Calculated properties

We ran HSE06 on r²SCAN geometries on an O atom (bonded to 3 Ga; 3.16 Å from the defect) at interstitial H (charge -1; as a hydroxyl; nearest metals Ga at 2.5 Å, Ga at 2.5 Å, Ga at 2.8 Å, Ga at 3.0 Å and Ga at 3.0 Å) in amorphous form of Ga2O3 (remark: such values missed their lab check; a learned potential made the glass; metals trap two of the electrons, and in HSE06 such forms are almost never as stable as charge +1; includes a lasting rearrangement of the glass) and found that its quadrupole coupling C_Q of ¹⁷O is 5.70 MHz.
When the gas-phase dissociation SiCl(NH2)3 → SiCl(NH2)2 + NH2 is calculated with ωB97M-V//ωB97X-D3(BJ) (remark: not checked against measurements), the bond dissociation energy at 0 K is 4.84 eV.
We ran r²SCAN on interstitial H near the interface of SiO2 on Si0.75Ge0.25(110) strained to Si (depth of 5.2 Å in amorphous SiO2 from interface 2, 1 O neighbor(s) in charge state +1, 1 Si neighbor(s) in charge state -1) (remark: one site in one model; one charge is only metastable; the same calculation in HSE06 missed its lab check) and found that its transition level above valence band of Si0.75Ge0.25 (+1/0) is 1.10 eV and its transition level above valence band of Si0.75Ge0.25 (+1/-1) is 0.61 eV.
We ran TASK on r²SCAN geometries on the double Shockley stacking fault (6,2) on (0001) in SiC [P63mc] (4H polytype, Zhdanov numbers counted towards the Si face, repeated every 50 Å) (remark: not checked against measurements) and found that its calculated band gap narrowing is 0.742 eV, its valence band edge relative to the perfect crystal's is 0.049 eV and its conduction band edge relative to the perfect crystal's is -0.694 eV.
We ran optB88-vdW//rev-vdW-DF2 on the reaction Ru(acac)2(CO)2* + H* → Ru(acac)(CO)2* + Hacac* on Ru(0001) precovered with 5.0 H per nm² (1.59 nm² cell, Hacac: acetylacetone (enol), acac: acetylacetonate) (remark: the same calculation in rev-vdW-DF2 missed its lab check on clean surfaces' barriers; the search may have missed a lower arrangement of the layer; only an estimate, as no saddle converged; the clean surface's cell may differ in width; the clean surface's value is doubtful) and found that its energy of the transition state less that on the clean surface, both relative to the gas is 0.44 eV.
We ran r²SCAN-D4//ωB97X-D3(BJ) on the SiH2Cl2···N2H4 precursor complex on the gas-phase protolysis pathway to SiH2ClNHNH2 + HCl (spin multiplicity 1) (remark: not checked against measurements) and found that its enthalpy at 298 K relative to the separated reactants is -27.7 kJ/mol.
We ran HSE06 on free-standing single layer of 1T-HfSe2 with one adsorbed chlorine atom (remark: such sites, shapes and spins missed their lab check) and found that its height of the Cl atom above the sheet's outer atomic plane (charge -1) is 1.74 Å and its Bader charge of the Cl atom (charge -1) is -0.64 e.
When the band of the wag of BH2 bonded to Ge and Si (mixed with the bend of SiH bonded to B and two Si; the higher in wavenumber of 2 such; one mode per cell) at the reacting site after the step BH3(g) → BH2* + H* (at the two atoms of one dimer (bare Si and bare Ge)) on Si(001)-(2×1) surface terminated with hydrogen except at the reaction site (cell area 2.4 nm²) is calculated with PBEsol (remark: not checked against measurements; the product may have lower forms; rough, from few k-points), the infrared intensity (per cell, summed over both in-plane directions) is 40 km/mol.
When the elementary step *Al(CH3) + *H → *Al + *CH4 on the Al-terminated (100) surface of RuAl is calculated with rev-vdW-DF2 (remark: this method missed its lab check; a lower minimum lies just before the saddle), the activation barrier from the separately adsorbed reactants is 1.43 eV.
We ran harmonic transition-state theory on rev-vdW-DF2 on the SiFN(CH3)2* → SiN(CH3)2* + F* step on ruthenium/silicon-terminated CsCl-type RuSi(110) (remark: this method missed its lab check on barriers) and found that its log10 of the forward rate constant in s⁻¹ (200 °C) is 5.0, its log10 of the forward rate constant in s⁻¹ (300 °C) is 6.6, its log10 of the forward rate constant in s⁻¹ (400 °C) is 7.7 and its log10 of the backward rate constant in s⁻¹ (300 °C, per site at unit coverages) is 11.6.
When the appearance of H⁺ from gaseous SnH2(CF3) under electron impact (co-products: SnH(CF3) + 2 e⁻) is calculated with PBE0-D3(BJ)//ωB97X-D3(BJ) (remark: not checked against measurements), the thermochemical threshold energy at 0 K is 15.53 eV.
We ran r²SCAN+rVV10 on zinc-blende-type Al0.67Sc0.33N alloyed with In at a cation fraction of 16.7% (stress-free, Al24Sc16In8N48 SQS supercell, one configuration) (remark: not checked against measurements) and found that its energy relative to the wurtzite phase is 93.3 meV per formula unit.